low-density amorphous InGaZnO4 (5.24 g/cm³), metal with a share of the trapped electrons at interstitial H (charge -1; with two electrons trapped on metals) / HSE06 ΔSCF on r2SCAN geometries (remark: not checked against measurements; a learned potential made the glass; without the cell's charged background, about 0.2 eV higher per unit of positive charge; some sites may ionize in a larger cell; some sites aren't minima in HSE06; most sites include a lasting rearrangement of the glass; most sites are probably less stable than at charge +1) / In 3d binding energy minus its mean value in the defect-free film (averaged over 35 In sites) -0.45 eV / lower end of the range of In 3d binding-energy shifts ΔE_b at 35 In sites (zero at the In mean of the film without defects) -1.51 eV / ΔBE(In 3d) relative to the In mean in the defect-free film (max of 35 In sites) 0.48 eV / In 3d BE shift vs. the defect-free film's In mean (average of the 20 sites with 3 O as bonded neighbors) -0.40 eV / In 3d BE shift vs. the defect-free film's In mean (average of the 13 sites with 4 O as bonded neighbors) -0.49 eV
amorphous In-Ga-Zn-O (In:Ga:Zn = 10:1:1), In atom (neighbours O at 2.13, 2.19, 2.20, 2.24 and 2.26 Å; H at 1.89 Å; nearest metal Ga at 3.23 Å; 1.89 Å from the defect) at an O vacancy holding two H (charge +2; as one H on metal and a hydroxyl; the missing O was bonded to 2 In, 1 Ga and 1 Zn; nearest metals In at 2.1 Å, Zn at 2.2 Å, In at 2.2 Å, Ga at 2.4 Å and Ga at 3.7 Å) / HSE06 ΔSCF on r2SCAN geometries (remark: not checked against measurements; a learned potential made the glass; without the cell's charged background, about 0.2 eV higher per unit of positive charge) / In 3d core-level binding energy shift relative to the In average in the defect-free film 0.21 eV